Computed values

Crystal & Space group & Case & Theory & Remark & Result \\
\hline
Zr$_{3}$VC$_{2}$P$_{2}$ & P$\bar{3}$m1, trigonal & - & HSE06 & - & DOS near E$_{F}$ (about ±0.4 eV) 0.310 states/eV per atom \\
TiTa$_{2}$Mo & P4$_{2}$/mmc, tetragonal & - & r2SCAN & - & DOS near E$_{F}$ (about ±0.4 eV) 1.274 states/eV per atom; ΔE relative to the Fm$\bar{3}$m configuration -6.770 meV/atom \\
Sr3Cu2Zn2As4 & P-3m1 & - & WC & - & DOS near E$_{F}$ (about ±0.4 eV) 0.095 states/eV per atom \\
Au$_{8}$Ag$_{3}$ & C2/m, monoclinic & biaxial ε$_{∥}$ = +1.5%, (001) plane & r2SCAN & doubtful: the k-mesh, or the interpolation on it, may be too coarse & DOS near E$_{F}$ (about ±0.4 eV) 0.252 states/eV per atom \\